Crystal, Symmetry, System, Theory, Remark, Net moment [μB/atom]
CoMoSi, "F4̄3m, No. 216", -3% biaxial strain parallel to (001), DFT (PBE), -, 0.00
Nb3VO8, Cmmm, -1% uniaxial strain along [010], DFT (r2SCAN), not the ground state, 0.33
NiPSe₃, "R3, No. 146", -0.75% biaxial strain parallel to (0001), TASK, -, 0.00
PtRhCo2, R-3m, -, DFT (PBEsol), doubtful, 1.10
corundum V2O3, R-3c, -, DFT (PBEsol), not the ground state, 0.00
Sr2NiCoO6, P4/mmm, "-3.6% biaxial strain in the (100) plane, other dimensions held", DFT (PBEsol), -, 0.33
CrN₄Nb₂W, "P3̄m1, No. 164", -, revPBE, not the ground state, 0.15
Co₇Fe₂MnPt₂, "Pmm2, No. 25", -, DFT (PBE), -, 1.75
ClOV, -, "nanosheet, +1% equibiaxial in-plane strain", DFT (PBEsol), -, 0.67
CaCl2-type O₂V, "Pnnm, No. 58", -, PW91, -, 0.33
Mn2AsCl, P4mm, -, DFT-LDA, -, 0.00
B₂Co₅NbSc₂, "P4/mbm, No. 127", -, DFT (PBE), -, 0.00